{"formula": "V₁₀Mn", "sg": "No. 12", "case": "(001) surface, 14.6 Å thick film", "xc": "PBEsol", "density of states within about 0.2 eV of the Fermi energy [states/eV per atom]": 1.471}
{"formula": "spinel dimagnesium silicate", "xc": "GW (G0W0@HSE06)", "theoretical largest Eg near the Fermi energy [eV]": 8.470, "theoretical energy gap between occupied and unoccupied states [eV]": 8.470, "observed": "Mg2SiO4 (forsterite, Pnma): band gap 8.7 eV (300 K, normal-incidence specular reflectance)"}
{"formula": "NaLi₂CrO₄", "sg": "No. 121", "case": "Sr dopant on a Na site (Sr(Na)), substitution level 1/4", "xc": "M06-SX", "remark": "doubtful", "theoretical largest Eg near the Fermi energy [eV]": 1.109}
{"formula": "Pd₅Au₂Cu", "sg": "No. 139", "case": "Pt dopant on an Au site (Pt(Au)), with 12.5% platinum", "xc": "r2SCAN", "lattice constant a [Å]": 5.513, "length of lattice vector c [Å]": 7.958, "⟨dNN⟩ (dopant site, 12-fold coordination) [Å]": 2.754, "change in cell volume per atom [%]": -0.484}
{"formula": "SrYAu2Zn2", "sg": "P-3m1", "case": "(11-20) surface, 9.1 Å film", "xc": "r2SCAN+SOC", "remark": "doubtful", "density of states within about 0.2 eV of the Fermi energy [states/eV per atom]": 0.688}
{"formula": "Au₄Ag₅", "sg": "No. 139", "case": "(110) surface, 6.1 Å thick film", "xc": "r2SCAN", "surface energy σ [J/m²]": 1.0}
{"formula": "LaScNi2Ga2", "sg": "P-3m1", "case": "neutral Sc vacancy, 24-atom cell", "xc": "r2SCAN", "average outward displacement of the defect's nearest neighbors [Å]": -0.054, "greatest distance moved by any host atom [Å]": 0.274}
{"formula": "Nb₄W₃", "sg": "No. 166", "case": "(0001) surface, 6.5 Å thick film", "xc": "PBEsol", "density of states within about 0.2 eV of the Fermi energy [states/eV per atom]": 1.516}
{"formula": "AgCuAl₂Te₄", "sg": "No. 121", "case": "(100) surface, 15.2 Å thick film", "xc": "HSEsol", "theoretical band gap [eV]": 1.2}
{"formula": "Pd₂AuZn₆", "sg": "No. 189", "xc": "PET-OMAD-S (machine-learned potential)", "lowest optical phonon frequency at Γ (imaginary shown as negative) [cm^-1]": 16.16}
{"formula": "Hf2NiAl3", "sg": "P63/mmc", "xc": "HSE06", "density of states within about 0.4 eV of the Fermi energy [states/eV per atom]": 0.604}
{"formula": "NbFeNiGa", "sg": "No. 119", "case": "(100) surface, 7.7 Å thick film", "xc": "r2SCAN", "surface energy σ [J/m²]": 2.5}
{"formula": "Sr2CuO2Cl", "sg": "R-3m", "case": "S substituting for O, 1 in 8", "xc": "PBEsol+U+D3", "theoretical largest Eg near the Fermi energy [eV]": 2.719, "theoretical energy gap between occupied and unoccupied states [eV]": 2.719}
{"formula": "SrPdO₃", "sg": "No. 63", "xc": "r2SCAN", "Debye temperature derived from elastic moduli [K]": 493.4}
{"formula": "TiCuSb", "sg": "No. 139", "xc": "r2SCAN", "cell volume per atom [Å³ per atom]": 17}
{"formula": "Ge₃Bi₁₂Si₂Te₁₉", "sg": "No. 157", "case": "middle pair", "xc": "PET-OMat-S (machine-learned potential)", "remark": "doubtful: it includes the strain energy of another functional's geometry", "defect pairing energy (negative when pairing is favourable) [eV]": -0.347}